When Sc6Ru5Sb in Immm, #71 is calculated with r²SCAN, the imaginary part of the interband dielectric function at 3 eV is 16 and the imaginary part of the interband dielectric function at 5 eV is 12.
When Na2Pt(SeO3)2 in C2/m, #12 is calculated with r²SCAN, the energy above hull (E_hull) is 34 meV per atom, the cohesive energy is 3.86 eV atom⁻¹, the mass per unit volume is 4.73 g/cm3 and the formation energy with SOC is -1.139 eV atom⁻¹.
We ran r²SCAN on La6AgAu in I4/mmm and found that its mean La Bader volume is 33.0 Å^3, its mean Ag Bader volume is 30.7 Å^3 and its mean Au Bader volume is 34.2 Å^3.
When YZr2 in Cmcm, #63 is calculated with r²SCAN, the shear modulus G is 29.7 GPa, the Young's modulus is 77.6 GPa, the transverse contraction ratio is 0.31, the mass per unit volume is 5.73 g/cm3, the modulus of hydrostatic compression is 63.8 GPa and the universal anisotropy is 1.0.
We ran r²SCAN on Cu3Sn4 in R-3m, #166 and found that its cell volume per atom is 20.1 Å3/atom.
When KH4F5 in I4_1/a, #88 is calculated with HSE, the computed smallest direct gap is 9.97 eV and the computed SOC-corrected band gap is 9.95 eV.
When SrPt2Ga4 in Pnma, #62 is calculated with r²SCAN, the NN Pt–Ga separation is 2.53 Å and the NN Sr–Ga separation is 3.07 Å.
When Rb4AcNp3O12 in Im-3m, #229 is calculated with r²SCAN, the energy above hull (E_hull) is 36 meV per atom, the cohesive energy is 5.62 eV atom⁻¹, the mass per unit volume is 7.20 g/cm3 and the formation energy with SOC is -2.969 eV atom⁻¹.
We ran r²SCAN on Ca2LaPd2 in P2_1/m, #11 and found that its density of electronic states at εF is 0.57 per eV per atom.
We ran r²SCAN on Co2Rh9Pt in P4/mmm, #123 and found that its NN Co–Rh separation is 2.63 Å, its smallest rhodium–rhodium separation d_min is 2.64 Å and its NN Rh–Pt separation is 2.68 Å.
We ran r²SCAN on La3Ni2 in R-3c and found that its volume-specific absorption cross-section σ_abs/V of a small sphere in H₂O (400–700 nm) is 15 μm²/μm³ and its volume-specific absorption cross-section σ_abs/V of a small sphere in H₂O (700–1350 nm) is 5.1 μm²/μm³.
We ran r²SCAN on Na4MgIn3 in P-4m2, #115 and found that its imaginary part of the interband dielectric function at 3 eV is 10 and its imaginary part of the interband dielectric function at 5 eV is 1.6.
When BaIr3Si2 in P6/mmm, #191 is calculated with r²SCAN, the 5p-projected electron count per Ba site in the occupied bands is 6.0, the DOS-weighted average of E − EF over occupied Ba 5p states is -12.82 eV, the 5d-projected electron count per Ir site in the occupied bands is 8.2, the DOS-weighted average of E − EF over occupied Ir 5d states is -2.96 eV, the 3p-projected electron count per Si site in the occupied bands is 2.8 and the DOS-weighted average of E − EF over occupied Si 3p states is -4.54 eV.
When Cr2NiPd9 in P4/mmm, #123 is calculated with r²SCAN, the bulk modulus B0 is 173 GPa.
When TaOI2 in C2/m, #12 is calculated with r²SCAN+rVV10, the 5d-projected electron count per Ta site in the occupied bands is 3.1, the centre of gravity of the occupied Ta 5d states with respect to the top of the valence band is -3.06 eV, the 2p-projected electron count per O site in the occupied bands is 4.8, the centre of gravity of the occupied O 2p states with respect to the top of the valence band is -4.33 eV, the 5p-projected electron count per I site in the occupied bands is 5.1 and the centre of gravity of the occupied I 5p states with respect to the top of the valence band is -2.77 eV.
When C15H19CuN3O2 in P-1, #2 is calculated with r²SCAN+rVV10, the cell volume per atom is 8.5 Å3/atom.
When Y5CN4 in R-3m is calculated with r²SCAN, the elastic stiffness constant C11 is 306 GPa, the elastic stiffness constant C12 is 87.4 GPa, the elastic stiffness constant C13 is 82.7 GPa, the elastic stiffness constant C33 is 315 GPa, the elastic stiffness constant C44 is 110 GPa and the elastic stiffness constant C14 is 0.9 GPa.
When V2RhPt in P4/mmm is calculated with r²SCAN, the density of electronic states at εF is 0.76 per eV per atom.
We ran r²SCAN+rVV10 on Lu2CBr2 in P-3m1, #164 and found that its 5d-projected electron count per Lu site in the occupied bands is 1.9, its 4f-projected electron count per Lu site in the occupied bands is 14, its centre of gravity of the occupied Lu 4f states with respect to the top of the valence band is -3.57 eV, its 2p-projected electron count per C site in the occupied bands is 3.5, its centre of gravity of the occupied C 2p states with respect to the top of the valence band is -0.91 eV and its 4p-projected electron count per Br site in the occupied bands is 5.3.
When SrMgO2 in Pnma, #62 is calculated with r²SCAN, the mean net atomic charge of Sr from Bader analysis is 1.55 e, the mean net atomic charge of Mg from Bader analysis is 1.72 e and the mean net atomic charge of O from Bader analysis is -1.63 e.
When TaIr2Zn in I4/mmm is calculated with r²SCAN, the mean Ta Bader volume is 11.8 Å^3, the mean Ir Bader volume is 18.5 Å^3 and the mean Zn Bader volume is 10.4 Å^3.
We ran HSE on SrUO2(TeO3)2 in C2/m, #12 and found that its computed smallest direct gap is 4.15 eV, its computed SOC-corrected band gap is 3.93 eV and its computed spin-orbit-corrected direct band-gap energy is 3.93 eV.
When La2Ni4InSn3 in P-4m2, #115 is calculated with r²SCAN, the density of electronic states at εF is 0.70 per eV per atom.
We ran r²SCAN shifted to the HSE06 gap on Li2TcGaH6 in Cm, #8 and found that its nb(589 nm) is 2.01, its n (λ = 589 nm, E nearly ⊥ bc) is 2.03 and its 589 nm refractive index for polarization 3° off the c-axis is 2.71.
When Ta2WSi6 in C222 is calculated with r²SCAN, the smallest silicon–silicon separation d_min is 2.53 Å, the NN W–Si separation is 2.57 Å and the NN Ta–Si separation is 2.59 Å.
We ran r²SCAN on Hf2CuP in P21/m and found that its computed electronic band gap is 0.00 eV.
When Mg2Ag3Ga in P2/m, #10 is calculated with r²SCAN, the imaginary part of the interband dielectric function at 0.5 eV is 70, the imaginary part of the interband dielectric function at 0.75 eV is 32, the imaginary part of the interband dielectric function at 1 eV is 23, the imaginary part of the interband dielectric function at 1.25 eV is 21, the imaginary part of the interband dielectric function at 1.5 eV is 23 and the imaginary part of the interband dielectric function at 2 eV is 22.
When Y6InAs2Te3 in C2/m, #12 is calculated with r²SCAN+rVV10, the shear modulus G is 40.3 GPa, the Young's modulus is 101 GPa, the transverse contraction ratio is 0.25, the mass per unit volume is 5.91 g/cm3, the modulus of hydrostatic compression is 67.5 GPa and the universal anisotropy is 1.3.
We ran r²SCAN on Ca6CuIn5 in Cmmm, #65 and found that its NN Ca–Cu separation is 3.18 Å and its NN Ca–In separation is 3.22 Å.
When Mg6AuSn2 in Immm, #71 is calculated with r²SCAN, the plasma energy is 4.45 eV, the r.m.s. Fermi speed is 6.82 ×10⁵ m/s, the ρ0 × λ is 18.0 ×10⁻¹⁶ Ω m², the plasma frequency along the direction where it is lowest is 4.16 eV, the largest principal value of ωp is 4.69 eV and the ρ × λ (best axis) is 16.4 ×10⁻¹⁶ Ω m².
We ran r²SCAN on ordered Sr0.5Ca0.5Au2 in P6/mmm, #191 and found that its CIE 1976 lightness is 76, its a* is -8, its b* (CIELAB color) is 8 and its CIELAB chroma C* is 11.
We ran r²SCAN on CrNi2Rh in Pmm2, #25 and found that its mean Cr Bader volume is 9.8 Å^3, its mean Ni Bader volume is 11.3 Å^3 and its mean Rh Bader volume is 15.2 Å^3.